Calculated properties

When Mg3N2 (P-3m1) (+3% biaxial strain in the (11-20) plane) is calculated with hybrid DFT (HSE06), the electron effective mass m* is 0.19 m_0.
When trigonal F6 Ni1 Sr2 (P-3m1, #164) is calculated with DFT (PBEsol) (remark: doubtful), the electron effective mass m* is 4.19 m_0.
We ran GLLB-SC on orthorhombic As2 Ba2 Mg1 (Ibam, #72) and found that its electron effective mass m* is 0.39 m_0.
We ran DFT (PBEsol) on tetragonal B2 Ca1 S4 (I4/m, #87) and found that its electron effective mass m* is 0.50 m_0.
When BiOF (P3m1) is calculated with DFT (LDA), the electron effective mass m* is 1.95 m_0.
When rhombohedral Ag3 S1 Se3 Ta1 (R3m, #160) is calculated with hybrid DFT (HSE06), the electron effective mass m* is 0.54 m_0.
When trigonal Al6 S1 Se5 (P3m1, #156) (under 2 GPa pressure) is calculated with HSE06+D3, the electron effective mass m* is 0.42 m_0.
When monoclinic Al8 As4 Ga1 In1 P6 (Pm, #6) is calculated with OFR2 (remark: doubtful), the electron effective mass m* is 0.35 m_0.
We ran DFT (LDA) on monoclinic Au1 Cl3 (P2_1/c, #14) (under 4 GPa pressure) and found that its electron effective mass m* is 1.93 m_0.
When orthorhombic C1 O3 Pb1 (Pmmn, #59) (under 4 GPa pressure) is calculated with hybrid DFT (HSE06), the electron effective mass m* is 1.25 m_0.
When orthorhombic O6 S1 Sb2 (Ccce, #68) is calculated with SCAN, the electron effective mass m* is 0.64 m_0.
We ran DFT (LDA) on ScHfNO2 (I212121) (+2% biaxial strain in the (001) plane, other dimensions held) and found that its electron effective mass m* is 0.63 m_0.
We ran DFT (LDA) on orthorhombic Pb4 S3 Se1 (Amm2, #38) and found that its electron effective mass m* is 0.22 m_0.
We ran GFN1-xTB (tight binding) on monoclinic As5 B6 Sb1 (Pm, #6) (-3% biaxial strain in (100), no Poisson relaxation) and found that its electron effective mass m* is 0.32 m_0.
We ran mBEEF on rhombohedral Au1 Co1 S2 (R-3m, #166) and found that its electron effective mass m* is 0.56 m_0.
When scheelite-type LaAsO4 is calculated with hybrid DFT (HSE06), the electron effective mass m* is 0.50 m_0.